Crystal & Symmetry & Case & Functional & Remark & Result \\
\hline
BaMo3Te3 & P63/m & (0001) surface, 11.4 Å film & GGA-PBEsol & - & DOS near E_F (about ±0.2 eV) 0.587 states/eV per atom \\
CaFeNiAs2 (calcium iron nickel arsenide) & - & slab model of the (100) surface, t ≈ 8 Å, outermost As atoms replaced with Bi & GGA-PBEsol & - & net magnetic moment μ 0.38 Bohr magnetons per atom \\
CdSiPAs & Cc, No. 9 & - & GGA-PBEsol & - & calculated band gap 1.10 eV \\
intermetallic Ta2NbW6Al3 & Immm, No. 71 & - & GGA-PBEsol & - & elastic-constant Debye temperature T_D 257.4 K \\
Y3NbRu4 & P4/mmm & (110) surface, 11.6 Å film & HSE06 & - & calculated band gap 0.00 eV \\
intermetallic VMo5(100) surface & Cmmm, No. 65 & 8.8 Å thick & GGA-PBEsol & doubtful & DOS near E_F (about ±0.2 eV) 0.810 states/eV per atom \\
MgBeSi2As2P2 & C2, No. 5 & - & PET-OMAD-S (machine-learned potential) & - & transverse sound velocity v_t of the polycrystalline aggregate 3.537 km/s; elastic-constant Debye temperature T_D 434.1 K \\
MgCd4HgTe6 (magnesium cadmium mercury telluride) & Cm, No. 8 & neutral tellurium monovacancy (site 6 of 6), 36-atom cell, μ_i = μ_i(pure element) & HSE06 & doubtful: it includes the strain energy of another functional's geometry & formation enthalpy 2.16 eV \\
Zr4TiNbN6 & P3m1 & neutral Nb-on-Zr antisite (site 4 of 4), 48-atom cell & r²SCAN+rVV10 & doubtful: the cells may differ in a second way, such as a distortion that only some of them made, so their differences needn't come from the stated change & DOS near E_F (about ±0.4 eV) 0.350 states/eV per atom \\
double perovskite Cs2NaSbCl6 & - & neutral antimony monovacancy, 40-atom cell, μ_i = μ_i(pure element) & AM05 & doubtful: it includes the strain energy of another functional's geometry & formation enthalpy 4.95 eV \\
IrGaO4 (iridium gallium oxide) & I41md, No. 109 & carbon substitutional on oxygen (next to 2 Ga and 1 Ir), C doping level: 3.12% & r²SCAN & - & cell length a 6.358 Å; lattice constant c 6.154 Å; relative change in mean atomic volume 0.904 % \\
ScGe3 & Cmcm & - & GGA-PBEsol & without LO-TO splitting & ω_max(Γ) 262 cm-1 \\